According to r2SCAN, IrCo5Al2 in #38 has an average DOS within approximately ±0.2 eV of the Fermi level of 0.882 states/eV per atom, a spin polarisation of the electronic states near the Fermi level of -66.30 % and a maximum spin magnetic moment on a single atom of 1.809 Bohr magnetons.
At the HSE06 level, RuNi3Cu4 in #35 shows an average DOS within approximately ±0.2 eV of the Fermi level of 0.259 states/eV per atom, a spin polarisation of the electronic states near the Fermi level of -12.98 % and a maximum spin magnetic moment on a single atom of 1.639 Bohr magnetons.
According to PBEsol, YAu2SnAl in #129 (constrained to the YAu2GaAl lattice) (remark: doubtful) has an average DOS within approximately ±0.2 eV of the Fermi level of 0.277 states/eV per atom.
According to PBEsol, RhCuAl4 in C2/m has an average DOS within approximately ±0.2 eV of the Fermi level of 0.294 states/eV per atom.
According to r2SCAN+SOC, SrCu2GeSb2 in #164 (biaxial ε∥ = -1%, (0001) plane) has an average DOS within approximately ±0.2 eV of the Fermi level of 0.098 states/eV per atom, an E_strained − E_unstrained of 1.407 meV per atom and an average in-plane stress (tensile positive) of -1.015 GPa.
At the r2SCAN level, Mn3Pd4In in #139 (at a pressure of 2 GPa) (remark: not the ground state) shows an average DOS within approximately ±0.2 eV of the Fermi level of 0.322 states/eV per atom, a spin polarisation of the electronic states near the Fermi level of -4.82 % and a maximum spin magnetic moment on a single atom of 4.187 Bohr magnetons.
At the PBEsol+SOC level, FeCo3Ni4 in Immm shows an average DOS within approximately ±0.2 eV of the Fermi level of 1.115 states/eV per atom, a maximum spin magnetic moment on a single atom of 2.610 Bohr magnetons and a maximum absolute local orbital moment of 0.082 Bohr magnetons.
According to PBEsol, NiAu2CuIn2 in P3m1 has an average DOS within approximately ±0.2 eV of the Fermi level of 0.312 states/eV per atom.
At the r2SCAN level, CeAu2P2 in #139 shows an average DOS within approximately ±0.2 eV of the Fermi level of 0.828 states/eV per atom.
According to r2SCAN, Cu2CoSn in R3m (at 2.5 GPa) has an average DOS within approximately ±0.2 eV of the Fermi level of 0.414 states/eV per atom, a spin polarisation of the electronic states near the Fermi level of -42.58 % and a maximum spin magnetic moment on a single atom of 1.850 Bohr magnetons.
At the HSE06 level, LuTi2Ir2 in #139 shows an average DOS within approximately ±0.2 eV of the Fermi level of 0.734 states/eV per atom.
According to vdW-DF-C09, WRuCu in #107 (biaxial ε∥ = +2%, (110) plane) has an average DOS within approximately ±0.2 eV of the Fermi level of 0.942 states/eV per atom and a ⟨vF⟩ of 2.123 10⁵ m/s.
At the HSE12s level, SnTe in #194 shows an average DOS within approximately ±0.2 eV of the Fermi level of 0.109 states/eV per atom.
According to optB88-vdW, gamma-Nb4N3 in #139 ([001]–[100] shear strain: +6.75%) has an average DOS within approximately ±0.2 eV of the Fermi level of 0.382 states/eV per atom.
At the PBEsol level, NiAl3 in P63/mmc (on the lattice of IrAl3) shows an average DOS within approximately ±0.2 eV of the Fermi level of 0.545 states/eV per atom.
At the LDA+SOC level, Ti6NiAs2 in #189 shows an average DOS within approximately ±0.2 eV of the Fermi level of 0.824 states/eV per atom.
At the HISS level, YScNb3C4 in #8 (biaxial ε∥ = +1.2%, (001) plane) shows an average DOS within approximately ±0.2 eV of the Fermi level of 0.250 states/eV per atom.
At the r2SCAN+rVV10 level, Ir3PtAl4 in #166 shows an average DOS within approximately ±0.2 eV of the Fermi level of 0.701 states/eV per atom.
At the r2SCAN level, Ca2In3Cu2 in #12 shows an average DOS within approximately ±0.2 eV of the Fermi level of 0.406 states/eV per atom.
According to MS1, Sc4AsO4 in #87 has an average DOS within approximately ±0.2 eV of the Fermi level of 0.253 states/eV per atom.
At the v2-sregTM level, Hf2NbS5Te in #8 shows an average DOS within approximately ±0.2 eV of the Fermi level of 0.397 states/eV per atom.
According to PBEsol, RhCo3Ni2 in Amm2 (+1.2% biaxial strain in the (001) plane) has an average DOS within approximately ±0.2 eV of the Fermi level of 0.914 states/eV per atom, a spin polarisation of the electronic states near the Fermi level of -57.29 %, a maximum spin magnetic moment on a single atom of 1.801 Bohr magnetons, an E_strained − E_unstrained of 3.772 meV per atom and an average in-plane stress (tensile positive) of 4.762 GPa.
According to optB88-vdW, NiCuAl2 in #123 (biaxial ε∥ = +1%, (001) plane) has an average DOS within approximately ±0.2 eV of the Fermi level of 0.242 states/eV per atom, a ⟨vF⟩ of 9.159 10⁵ m/s, an E_strained − E_unstrained of 1.233 meV per atom and an average in-plane stress (tensile positive) of 1.563 GPa.
According to PBEsol, V2Cu in #69 (biaxial ε∥ = +2.4%, (001) plane) (remark: doubtful: the k-mesh, or the interpolation on it, may be too coarse) has an average DOS within approximately ±0.2 eV of the Fermi level of 0.886 states/eV per atom.